| compound | system | method | remark | result | expt. |
|---|---|---|---|---|---|
| P solute at the (10-12)[1-210] STGB in hcp Ru | solute coverage 1.46 atoms/nm² | DFT-PBEsol | the same calculation in r2SCAN missed its lab check | segregation energy from its most stable site in bulk Ru (negative if bound) (most stable site) -1.52 eV | - |
| clean (010) face of orthorhombic NiSi (Pnma, shortest axis b) | Cl atom (bonded to Si of the surface; one of 2 alike) of reacted Cl2 (split into 2 × Cl (on Si)), adsorbed at a surface density of 0.89 × 10¹⁴ per cm² | r2SCAN ΔSCF on r2SCAN+rVV10 geometries | not checked against measurements; the thin slab distorts; the surface is metastable, as it has a lower form; other products may be lower | core-level Cl 2p3/2 binding-energy shift (relative to Cl bonded to Cl in gaseous Cl2, after adding the adsorbate-free surface's work function) -4.59 eV; initial-state part of the Cl 2p3/2 shift (relative to Cl bonded to Cl in gaseous Cl2, after adding the adsorbate-free surface's work function) -1.50 eV; final-state (screening) part of the Cl 2p3/2 shift (relative to Cl bonded to Cl in gaseous Cl2, after adding the adsorbate-free surface's work function) -3.09 eV | - |
| thermal ALD of Mo3Si on Si-terminated Mo3Si(110) from Mo((CH3)3CN)2(N(CH3)2)2, then SiCl4, then H2 | doses: 10 Pa for 2 s then 100 Pa for 10 s then 100 Pa for 10 s, with 5 s purges | a mean-field microkinetic model on rev-vdW-DF2 (worse than guessing on published processes) | this model missed its lab check; growth from the precursor alone may be false; the model has no sink for the precursor's carbon, so any that stays limits growth; saturation is unsure, as dense layers rebuild the surface; no growth of Mo3Si, with solid Si3N4 favoured; that may be false, as this functional puts deposition too far uphill | net Mo growth per cycle (200 °C) 0.028 atoms/nm²; net Si growth per cycle (200 °C) 0.055 atoms/nm² | - |
| silicon | Mg interstitial | r2SCAN with HSE06 band edges + a hydrogenic model with r2SCAN's band mass | a lower state may be missing | transition level above valence band (+2/+1) 1.03 eV; transition level below conduction band (+2/+1) 0.11 eV; transition level above valence band (+1/0) 1.11 eV; transition level below conduction band (+1/0) 0.03 eV | Si (Fd-3m): defect level below the conduction band = 108 meV (single crystal, for Mg, interstitial double donor, neutral Mg0 (0/+), optical absorption), defect level below the conduction band = 0.1075 eV (for Mg, donor, interstitial Mg(0)) |
| one Mo atom on free-standing monolayer h-BN with a single B vacancy, at 4% biaxial tension | where it lands, in a periodic sheet of 71 atoms | HSE06+rVV10 on r2SCAN+rVV10 geometries | - | highest filled level relative to the vacuum (on the atom's side) -5.14 eV; lowest empty level relative to the vacuum (on the atom's side) -1.81 eV | - |
| gaseous BeO | name: beryllium monoxide | binary-encounter-Bethe (BEB) theory on Hartree-Fock orbitals with an ωB97M-V threshold | not checked against measurements | electron-impact ionization rate coefficient (Maxwellian electrons, kT = 2 eV) 2e-16 m³/s; electron-impact ionization rate coefficient (Maxwellian electrons, kT = 3 eV) 1.4e-15 m³/s; electron-impact ionization rate coefficient (Maxwellian electrons, kT = 5 eV) 8e-15 m³/s; electron-impact ionization rate coefficient (Maxwellian electrons, kT = 10 eV) 3.5e-14 m³/s | - |
| amorphous Si3N4 with 4.3 NH2 and 4.3 NH per nm² | reaction RuO4 → RuO4* (in which the surface's Si-N bond parts) at a full inhibitor layer of acetic acid (bound by AcOH + NH2* → C2H3O2* + NH3; 4.3 per nm²), 1.16 nm² cell, gas at 10 Pa | transition-state theory on rev-vdW-DF2//r2SCAN+rVV10 | not checked against measurements; from a constrained structure, not a true saddle; its edge-sharing tetrahedra may be unusually reactive; its electronic state is in doubt; one patch of a glass that a learned potential made; the slab has a lower form; with estimated vibrations | log10 of the rate constant of the reaction from the adsorbed state in s⁻¹ (250 °C) -29.3 | - |
| amorphous In-Ga-Zn oxide (In:Ga:Zn = 1:1:2) | Zn atom (bonded to 4 O; to 5 O without the defect; 2.25 Å from the defect) at an O vacancy (charge 0; the missing O was bonded to 1 In, 1 Ga and 2 Zn; nearest metals In at 1.5 Å, Zn at 2.2 Å, Zn at 2.3 Å, Ga at 2.7 Å and Zn at 3.5 Å) | LAK on r2SCAN geometries | such values missed their lab check; a learned potential made the glass | quadrupole coupling C_Q of ⁶⁷Zn -21.9 MHz | - |
| third transition state in the aqueous cleavage of the Si-O bond of Si(OH)2F-OSiH3 (a cluster model of SiO2) by HF with H3O⁺ | 3 further explicit waters, etchant at 1 mol/L, its parts already together, associative path; at this point: Si-O breaks | B3LYP-D4/C-PCM | - | Si-O distance (bond to the leaving group) 2.272 Å; magnitude of the imaginary frequency 123 cm-1 | - |
| indium arsenide | Cl replacing As, 1E20 defects/cc, defect charge +2, free-carrier scattering off | HSE06 (partly with r2SCAN force constants) + T-matrix and Boltzmann transport | the same calculation in r2SCAN missed its lab check on dopants that give free carriers | lattice thermal conductivity at 300 K (with only the defect's mass change) 25.7 W/(m K) | - |
| ligand-exchange equilibrium [In(H2O)6]³⁺ + C2H4NO2⁻ ⇄ [In(C2H4NO2)(H2O)4]²⁺ + 2 H2O in aqueous medium | ligand, in any protonation state: acetohydroxamate | r2SCAN-D4/SMD//B3LYP-D4 with no outer waters | the same calculation in ωB97M-V/SMD missed its lab check; the method's mean absolute error on like measurements is 8.8 log units | log10 of the binding constant at 25 °C 23.2 | - |
| InGaZnO4 in the amorphous phase | O atom (bonded to 2 In and 1 Ga at 1.80 to 2.12 Å), non-defective cell, melt-quench realization 3 | LAK on r2SCAN geometries | such values missed their lab check; a learned potential made the glass | quadrupole coupling C_Q of ¹⁷O 5.83 MHz | - |